{"compound": "Si", "system": "defect pair of a substitutional S atom and a substitutional S atom (S_Si–S_Si), charge 0, atom: S with 3 Si at 2.30 to 2.31 Å, part of the defect", "method": "PBEsol ΔSCF on r²SCAN geometries", "remark": "such values missed their lab check, which had only other elements; one k-point can split like atoms by about 0.3 eV; less sure, as charge may have moved towards the hole", "core-level S 2p binding-energy shift (relative to S on Si's site at charge 0) [eV]": -0.43}